Computed values

crystal & case & theory & remark & classical barrier for electron capture at charge state -3 (configuration-coordinate diagram) [eV] & nonradiative electron capture barrier in the Marcus approximation, charge state -3 before capture [eV] \\
\hline
monoclinic ZrO₂ & substitutional Pd on the Zr site (Pd_Zr), net magnetization 1 μB (q = -3), 0 μB (q = -4) & HISS & it has rearranged away from the named sites; a lower electronic state was found; the carrier changes its orbital on the way; one vibration describes it poorly; such barriers missed their lab check, and real ones can be far lower & 0.91 & 0.24 \\